Simulation summary

Crystal & Symmetry & Case & Theory & Result & observed \\
\hline
LiFe3Hf2V2O12 & R3, no. 146 & - & r2SCAN+U & mass density 6.35 g/cm³; energy above the convex hull of competing phases 96 meV atom⁻¹ & - \\
Zn2CoMnO4 & Pc & - & r2SCAN+U & mass density 5.24 g/cm³; energy above the convex hull of competing phases 14 meV atom⁻¹ & - \\
Ba2GaO3 & Pc, no. 7 & - & DFT-r2SCAN & mass density 5.39 g/cm³; cohesion energy 5.06 eV atom⁻¹ & - \\
BiGa3O6 & Pna21 & no spin & r2SCAN+U+rVV10 & mass density 7.32 g/cm³ & - \\
LuSc3O6 & R-3, no. 148 & - & DFT-r2SCAN & mass density 5.39 g/cm³; energy above the convex hull of competing phases 81 meV atom⁻¹; cohesion energy 7.12 eV atom⁻¹ & - \\
Ti3VNi2 & Fd-3m, no. 227 & - & DFT-r2SCAN & mass density 6.06 g/cm³; energy above the convex hull of competing phases 38 meV atom⁻¹; cohesion energy 4.91 eV atom⁻¹; total DOS at the Fermi energy 1.22 per eV per atom & - \\
AlGe & Pmma & - & DFT-r2SCAN & mass density 4.25 g/cm³; energy above the convex hull of competing phases 18 meV atom⁻¹; cohesion energy 3.72 eV atom⁻¹; total DOS at the Fermi energy 0.20 per eV per atom & - \\
Ni2Pd3 & I4/mmm, no. 139 & - & DFT-r2SCAN & mass density 10.86 g/cm³; energy above the convex hull of competing phases 27 meV atom⁻¹; cohesion energy 4.31 eV atom⁻¹; total DOS at the Fermi energy 1.05 per eV per atom & - \\
FeGaGe2 & Cmmm, no. 65 & - & DFT-r2SCAN & mass density 7.04 g/cm³; energy above the convex hull of competing phases 82 meV atom⁻¹; cohesion energy 3.79 eV atom⁻¹; total DOS at the Fermi energy 0.30 per eV per atom & - \\
Sr4ZnO5 & Cmcm, no. 63 & - & DFT-r2SCAN & mass density 4.99 g/cm³; energy above the convex hull of competing phases 80 meV atom⁻¹; cohesion energy 4.92 eV atom⁻¹ & - \\
Sc2SnO5 & Cmcm, no. 63 & - & r2SCAN+rVV10 & mass density 4.51 g/cm³; energy above the convex hull of competing phases 53 meV atom⁻¹; cohesion energy 6.39 eV atom⁻¹ & - \\
PtGeS3 & Pnma, no. 62 & - & vdW-DF-cx & mass density 6.35 g/cm³; energy above the convex hull of competing phases 100 meV atom⁻¹ & - \\
t-LiFeO2 & Pna21, no. 33 & - & r2SCAN+U & mass density 3.57 g/cm³; energy above the convex hull of competing phases 12 meV atom⁻¹ & LiFeO2 (cubic, Fm-3m): density = 4.368 g/cm³ (single crystal) \\
Fe3O2F5 & P21/c, no. 14 & - & r2SCAN+U & mass density 4.14 g/cm³; energy above the convex hull of competing phases 87 meV atom⁻¹ & - \\
Cd3MnFe7GaS16 & C2, no. 5 & - & DFT-r2SCAN & mass density 3.63 g/cm³; energy above the convex hull of competing phases 44 meV atom⁻¹; cohesion energy 3.81 eV atom⁻¹ & - \\
Au2ZrOSe4 & P1, no. 1 & - & r2SCAN+rVV10 & mass density 7.07 g/cm³; energy above the convex hull of competing phases 66 meV atom⁻¹; cohesion energy 4.41 eV atom⁻¹ & - \\
Ca2GaSnN3 & P21/c, no. 14 & - & DFT-r2SCAN & mass density 4.96 g/cm³; energy above the convex hull of competing phases 43 meV atom⁻¹; cohesion energy 4.25 eV atom⁻¹ & - \\
PdSi3 & P31m, no. 157 & no spin & DFT-r2SCAN & mass density 4.36 g/cm³; cohesion energy 4.69 eV atom⁻¹; total DOS at the Fermi energy 0.204 per eV per atom & - \\
Ti3SiO8 & P21/m, no. 11 & - & r2SCAN+U & mass density 3.94 g/cm³; energy above the convex hull of competing phases 81 meV atom⁻¹ & - \\
ScPt4Al & I4/mmm, no. 139 & - & DFT-r2SCAN & mass density 15.33 g/cm³; energy above the convex hull of competing phases 52 meV atom⁻¹; cohesion energy 6.13 eV atom⁻¹; total DOS at the Fermi energy 0.29 per eV per atom & - \\
Ga2ZrO3 & P21/c, no. 14 & - & DFT-r2SCAN & mass density 5.57 g/cm³; energy above the convex hull of competing phases 49 meV atom⁻¹; cohesion energy 5.73 eV atom⁻¹; total DOS at the Fermi energy 0.05 per eV per atom & - \\
Ta2O2N & P1, no. 1 & - & DFT-r2SCAN & mass density 11.79 g/cm³; energy above the convex hull of competing phases 55 meV atom⁻¹; cohesion energy 7.51 eV atom⁻¹; total DOS at the Fermi energy 0.07 per eV per atom & - \\
MnRuO4 & I41md, no. 109 & - & DFT-r2SCAN & mass density 6.16 g/cm³; cohesion energy 5.08 eV atom⁻¹; total DOS at the Fermi energy 0.146 per eV per atom & - \\
InAlO3 & P21/c, no. 14 & - & r2SCAN+rVV10 & mass density 6.01 g/cm³; cohesion energy 5.52 eV atom⁻¹ & - \\